[HSE] MnFe2Pt (space group I4/mmm, no. 139), (100) surface plane, d_slab = 3.6 Å (remark: not the ground state): magnetization M = 2.87 μ_B/atom
[GGA-PBEsol] VPd3, slab cut parallel to the (111) plane, thickness ≈ 11 Å, Pt substituted for the outermost Pd: magnetization M = 0.21 μ_B/atom
[GGA-PBEsol] ThCr2Si2-type ErFe2Ge2 (space group I4/mmm), (100) surface, 3.9 Å film: magnetization M = 1.19 μ_B/atom
[r2SCAN+rVV10] ZnVO3 (space group Cmcm), (010) surface, 10.2 Å film: magnetization M = 0.20 μ_B/atom
[DFT-LDA] CuCrSnSe4 (space group Imma): magnetization M = 0.42 μ_B/atom
[r²SCAN] Ni (space group Fm-3m), (111) surface, 12.0 Å film: magnetization M = 0.76 μ_B/atom
[GGA-PBEsol] FeZn2 (space group Cmcm, no. 63), (001) surface plane, d_slab = 8.4 Å: magnetization M = 0.75 μ_B/atom
[r2SCAN+rVV10] Sr2MnTeO6 (space group I4/m, no. 87) (remark: not the ground state): magnetization M = 0.50 μ_B/atom
[GGA-PBEsol] PtPdNi2 (space group R3m, no. 160), (11-20) surface plane, d_slab = 4.0 Å: magnetization M = 0.61 μ_B/atom
[HSE] Sc2Mn2Ga2C (space group C2/m, no. 12), (010) surface plane, d_slab = 6.6 Å: magnetization M = 1.02 μ_B/atom
[HISS] Nb2FeGa3 (space group P6_3/mmc, no. 194), (10-10) surface plane, d_slab = 8.7 Å (remark: doubtful): magnetization M = 0.34 μ_B/atom
[HSE] Rh2CoAl3 (space group P4/mmm, no. 123), (110) surface plane, d_slab = 8.3 Å: magnetization M = 0.16 μ_B/atom
[optB86b-vdW] Cr5Al (space group Cmmm, no. 65), (100) surface plane, d_slab = 8.2 Å (remark: doubtful): magnetization M = 0.35 μ_B/atom
[GGA-PBEsol] V2MoO6 (space group P42/mnm), (001) surface, 12.3 Å film: magnetization M = 0.06 μ_B/atom
[GGA-PBEsol] MnPt2Ni9 (space group P-3m1, no. 164), (0001) surface plane, d_slab = 12.4 Å: magnetization M = 0.85 μ_B/atom
[GGA-PBEsol] Ti5V3O16 (space group P1, no. 1): magnetization M = 0.12 μ_B/atom
[r²SCAN] HoCo2Si2 (space group I4/mmm), (100) surface, 3.8 Å film: magnetization M = 1.25 μ_B/atom
[rVV10] FeWO4Cl (space group P4/nmm) (remark: not the ground state): magnetization M = 0.71 μ_B/atom
[r²SCAN] Co2Pd3Ni (space group P3m1, no. 156): magnetization M = 0.90 μ_B/atom
[GGA-PBEsol] CoAgAl (space group I4mm, no. 107), (100) surface plane, d_slab = 8.7 Å: magnetization M = 0.27 μ_B/atom
[HISS] CuCo2As2O8 (space group P-1), (001) surface, 18.7 Å film: magnetization M = 0.54 μ_B/atom
[DFT-LDA] ZrNbMn2 (space group Fm-3m, no. 225), (110) surface plane, d_slab = 8.7 Å (remark: doubtful: the result may owe much to the strain of another method's geometry): magnetization M = 0.81 μ_B/atom
[HSE] ordered ScTa0.5Nb0.5Ge, slab cut parallel to the (001) plane, thickness ≈ 15 Å, Ti substituted for the outermost Sc: magnetization M = 0.36 μ_B/atom
[optB88-vdW] Ir2Ni8Zn (space group C2/m, no. 12), (001) surface plane, d_slab = 10.9 Å: magnetization M = 0.39 μ_B/atom